Simulation summary

Co4GeSi (P4/mmm), on the lattice of Pt4GeSi by MS0 -> DOS within ~0.2 eV of EF 0.537 states/eV per atom, spin polarisation near the Fermi level 19.23 %, largest atomic spin magnetic moment 1.428 μB
orthorhombic Hf2CoSn3 (Cmmm) by WC -> DOS within ~0.2 eV of EF 0.852 states/eV per atom
orthorhombic TaAu3 (Pmmn) by AM05 -> DOS within ~0.2 eV of EF 0.321 states/eV per atom
tetragonal HfGa2Al3 (P-4m2) by HISS -> DOS within ~0.2 eV of EF 0.226 states/eV per atom
monoclinic VRh (P2/m) by vdW-DF3-opt2 -> DOS within ~0.2 eV of EF 0.746 states/eV per atom
orthorhombic Ta2WCO2 (Amm2), constrained to the Ta2WCN2 lattice by DFT (PBEsol) -> DOS within ~0.2 eV of EF 0.493 states/eV per atom, Drude plasma energy ħω_p averaged over directions 4.142 eV, direction-averaged ρλ 11.93 10⁻¹⁶ Ω m²
monoclinic ordered GaP0.25Sb0.75 (Cm), (001)-plane biaxial strain: -1.6% by r2SCAN+SOC -> DOS within ~0.2 eV of EF 0.017 states/eV per atom
monoclinic Ga4N3Sb (Pm) by AM05 -> DOS within ~0.2 eV of EF 0.191 states/eV per atom